Computed values

Task: estimate the r2SCAN+SOC result for KSn (I41/acd).
Answer: spin splitting of the valence band 0.00 meV, VB spin-splitting coefficient α 0.00 eV Å, CB spin splitting 0.00 meV and spin-splitting strength α in the conduction band 0.00 eV Å

Q: What does r2SCAN+U give for the lanthanum yttrium copper oxide La3YCu2O8 (P4mm)?
A: The formation enthalpy is -3.0 eV/atom.